Calculated properties

Q: What does DD-r2SCAN give for a defect pair of Cd replacing Ga and Si replacing Ga in wurtzite gallium nitride (lowest-energy configuration for each charge state) (remark: not checked against measurements)?
A: The relaxation volume in charge state 0 is 2.9 Å^3, the dE_f/dε for biaxial strain in the (001) plane, tension positive, q = 0 is -69 meV/%, the strain derivative of the defect formation energy for uniaxial stress along [100] (tensile strain positive), charge state 0, minimum over defect orientations is -39 meV/% and the dE_f/dε for uniaxial stress ∥ [100] (ε > 0 in tension, q = 0, max. over orientations) is -14 meV/%.

Q: What does DFT-HSE06 give for Zn replacing Al in rhombohedral lanthanum aluminate (lowest-energy configuration for each charge state) (remark: rough, as the host's stress is far from linear; not checked against measurements)?
A: The relaxation volume ΔV_rel of the +1 charge state, Fermi energy at the valence band edge is 7.7 Å^3 and the defect relaxation volume in charge state +1 at E_F = E_CBM is 6.3 Å^3.

Q: What does DFT-HSE06 give for a defect pair of a Be substitutional and a Ge substitutional in carbon in Fd3̄m, No. 227 (lowest-energy configuration for each charge state) (remark: the pair may not be bound)?
A: The relaxation volume ΔV_rel of the -2 charge state, Fermi energy at the valence band edge is 14.2 Å^3, the defect relaxation volume in charge state -2 at E_F = E_CBM is 12.5 Å^3, the strain derivative of the defect formation energy, dE_f/dε, for biaxial tension in the (001) plane, q = -2, E_F at the VBM is -735 meV/%, the minimum ∂E_form/∂ε over orientations, uniaxial tension along [110] with lateral relaxation, charge state -2, Fermi level at E_v is -375 meV/% and the maximum strain derivative of the defect formation energy over orientations, uniaxial tension along [110], charge state -2, Fermi level at the VBM is -352 meV/%.

Task: estimate the DFT-r2SCAN result for Ta at an interstitial site in sapphire (alumina) (lowest-energy configuration for each charge state) (remark: not checked against measurements).
Answer: relaxation volume ΔV_rel of the +1 charge state, Fermi energy at the valence band edge 23.3 Å^3 and defect relaxation volume in charge state +1 at E_F = E_CBM 31.2 Å^3